Computed values

An In atom (with a share of the trapped electrons; neighbours O at 2.13, 2.18, 2.22 and 2.23 Å; nearest metal Ga at 2.63 Å; 2.56 Å from the defect) at interstitial H (charge -1; as a hydroxyl; nearest metals Zn at 2.3 Å, Ga at 2.3 Å, In at 2.6 Å, Ga at 2.7 Å and Ga at 3.2 Å) in amorphous InGaZnO4 was studied in HSE06 ΔSCF on r2SCAN geometries (remark: not checked against measurements; a learned potential made the glass; it may ionize in a larger cell; metals trap two of the electrons, and in HSE06 such forms are almost never as stable as charge +1; includes a lasting rearrangement of the glass; without the cell's charged background, about 0.2 eV higher per unit of positive charge), where its core-level In 3d binding-energy shift (relative to its element's mean in the defect-free film) equals -0.59 eV.